Computed values

a Si vacancy near the interface of nitrided SiO2 on the polar faces of 4H-SiC, 6.4 Å into the 4H-SiC from interface 2, the C face, (000-1), of 4H-SiC against nitrided SiO2, at a site bonded to 4 C
functional: DFT-HSE06
remark: one site in one model; this method missed its lab check
Franck–Condon level for -2 → -3 above the valence band top of 4H-SiC: 3.06 eV
energy gained by relaxing the defect in charge state -3 from the geometry of charge state -2: 0.35 eV
Franck–Condon level for -3 → -2 above the valence band top of 4H-SiC: 2.37 eV
energy gained by relaxing the defect in charge state -2 from the geometry of charge state -3: 0.34 eV
mass-weighted atomic displacement on charge capture or emission, ΔQ (-2/-3): 0.9 amu^½ Å